Calculated properties

compound  space group  theory  bulk elastic modulus [GPa]  experiment
Ga2Sc5N7  No. 12  MACE-MPA-0 (machine-learned potential)  194  -
BiKSeTe  No. 160  PET-OMAD-S (machine-learned potential)  30  -
Ti3S  No. 63  PET-MAD-S 1.6 (machine-learned potential)  139  -
ordered Mg0.75Zn0.125Cd0.125Pt  No. 65  MACE-MPA-0 (machine-learned potential)  132  -
SnPb3O6  No. 148  PBEsol  105  -
YHBrI  No. 160  PET-OMat-S+D3(BJ) (machine-learned potential)  31  -
ZrHfN  No. 10  PBEsol  169  -
Li4Si2Se5S  Cm  r2SCAN  33  -
PbIrNb  No. 216  HISS  192  -
Pd2RuMg3Ge3  No. 189  PBEsol  113  -
Ta2Ru3IrAl2  P4mm  PBEsol  249  -
ordered Mg0.6Zn0.4  No. 71  PET-OMat-S (machine-learned potential)  46  -
Hg5SeTe4  I-4  Stillinger-Weber (force field)  44  -
HfTi6Sn4  R-3m  PBEsol  120  -
Ir3Rh  No. 69  MACE-MPA-0 (machine-learned potential)  406  -
ordered Zn0.5Cd0.5SnO3  No. 146  r2SCAN  186  -
CuAuTiHf  No. 99  MACE-MPA-0 (machine-learned potential)  151  -
Al3BP4  No. 8  PET-MAD-S 1.6 (machine-learned potential)  94  -
Ga3NPAs  No. 44  PET-OMAD-S+D3(BJ) (machine-learned potential)  102  -
AlPt4Sc2Si  No. 38  PBEsol  179  -
RhTiAs  No. 216  LDA  183  -
Cu3Pt2Ag3  No. 12  EAM (force field)  142  -
Bi3Ca2  No. 12  PET-OMat-S (machine-learned potential)  38  -
Al8Cu3Ag2  No. 65  PBEsol  104  -
Ag2InGaTe4  I-42m  PET-OMat-S (machine-learned potential)  38  -
AlAu3Pd  No. 12  SevenNet-0 (machine-learned potential)  125  -
YFrS2  No. 166  HISS  47  -
NaGeSb  P63mc  PET-OMat-S (machine-learned potential)  28  -
ZnMgGeO4  No. 8  SevenNet-0+D3(BJ) (machine-learned potential)  97  -
Sr3SSe2  No. 164  PBEsol  48  -
ZnSiO3  No. 160  MACE-MPA-0+D3(BJ) (machine-learned potential)  192  ZnSiO3 (high-pressure P21/c clinopyroxene): bulk modulus = 68 GPa (K0 of high-pressure phase)
Hg4Cd2Se3S3  No. 1  Stillinger-Weber (force field)  59  -